Computed values

According to LDA+U, ZnCr2O4 in I4_1/amd, no. 141 has a conduction-band effective mass of 0.84 m0.
At the DFT-PBEsol level, AlGaHfMoO8 in Cm, no. 8 (+2.4% (010) biaxial strain) shows a conduction-band effective mass of 2.15 m0.